Calculated properties

[rev-vdW-DF2] a 5-layer stack of MoS2 in AbA BcB AbA BaB AcA stacking, sites lettered from the bottom, anions in capitals (remark: not checked against measurements): mean electrostatic potential at layer 2's atoms minus layer 1's (from the bottom) = -51.2 mV, mean electrostatic potential at layer 3's atoms minus layer 2's (from the bottom) = 60.0 mV, mean electrostatic potential at layer 4's atoms minus layer 3's (from the bottom) = -0.1 mV, mean electrostatic potential at layer 5's atoms minus layer 4's (from the bottom) = -69.8 mV
[rev-vdW-DF2 with spin-orbit coupling] 5-layer stack of BN in Ab Bc Ab Bc Ab stacking, site order: bottom to top, uppercase = anion (remark: not checked against measurements): mean electrostatic potential at layer 2's atoms minus layer 1's (from the bottom) = 157.0 mV, mean electrostatic potential at layer 3's atoms minus layer 2's (from the bottom) = -128.7 mV, mean electrostatic potential at layer 4's atoms minus layer 3's (from the bottom) = 128.7 mV, mean electrostatic potential at layer 5's atoms minus layer 4's (from the bottom) = -157.0 mV
[HSE06 on r2SCAN+rVV10 geometries] 4L MoSe2 with the stacking sequence AbA/BcB/CaC/AcA, site order: bottom to top, uppercase = anion (remark: not checked against measurements): mean electrostatic potential at layer 2's atoms minus layer 1's (from the bottom) = -38.8 mV, mean electrostatic potential at layer 3's atoms minus layer 2's (from the bottom) = -47.6 mV, mean electrostatic potential at layer 4's atoms minus layer 3's (from the bottom) = -8.8 mV
[rev-vdW-DF2] a 7-layer stack of H-MoTe2 in AbA BcB CaC AbA BcB CaC AbA stacking, sites lettered from the bottom, anions in capitals (remark: not checked against measurements): mean electrostatic potential at layer 2's atoms minus layer 1's (from the bottom) = -48.0 mV, mean electrostatic potential at layer 3's atoms minus layer 2's (from the bottom) = -58.9 mV, mean electrostatic potential at layer 4's atoms minus layer 3's (from the bottom) = -58.9 mV, mean electrostatic potential at layer 5's atoms minus layer 4's (from the bottom) = -58.9 mV, mean electrostatic potential at layer 6's atoms minus layer 5's (from the bottom) = -58.9 mV, mean electrostatic potential at layer 7's atoms minus layer 6's (from the bottom) = -66.1 mV
[rev-vdW-DF2] 5-layer WS2 with AbA BcB CaC AbA BcB stacking, site order: bottom to top, uppercase = anion (remark: not checked against measurements): mean electrostatic potential at layer 2's atoms minus layer 1's (from the bottom) = -52.2 mV, mean electrostatic potential at layer 3's atoms minus layer 2's (from the bottom) = -61.1 mV, mean electrostatic potential at layer 4's atoms minus layer 3's (from the bottom) = -61.2 mV, mean electrostatic potential at layer 5's atoms minus layer 4's (from the bottom) = -68.8 mV
[HSE06 on r2SCAN+rVV10 geometries] 5-layer WSe2 with AbA BcB AbA BcB AbA stacking, site order: bottom to top, uppercase = anion (remark: not checked against measurements): mean electrostatic potential at layer 2's atoms minus layer 1's (from the bottom) = -36.0 mV, mean electrostatic potential at layer 3's atoms minus layer 2's (from the bottom) = 44.2 mV, mean electrostatic potential at layer 4's atoms minus layer 3's (from the bottom) = -44.2 mV, mean electrostatic potential at layer 5's atoms minus layer 4's (from the bottom) = 36.0 mV
[optB86b-vdW] 3-layer stack of InSe in AbbA BccB CbbC stacking, site order: bottom to top, uppercase = anion (remark: not checked against measurements): mean electrostatic potential at layer 2's atoms minus layer 1's (from the bottom) = 6.3 mV, mean electrostatic potential at layer 3's atoms minus layer 2's (from the bottom) = -16.5 mV
[HSE06 on r2SCAN+rVV10 geometries] a stack of α-In2Se3-type In2S3 (fourfold side up), α-In2Se3-type In2S3 (fourfold side up) and α-In2Se3-type In2S3 (fourfold side down) (bottom to top) in AcBbA BaCcB CaAbC stacking, sites lettered from the bottom, anions in capitals (remark: not checked against measurements; rough, as the gap is nearly or fully closed): mean electrostatic potential at layer 2's atoms minus layer 1's (from the bottom) = 1720.9 mV, mean electrostatic potential at layer 3's atoms minus layer 2's (from the bottom) = 36.6 mV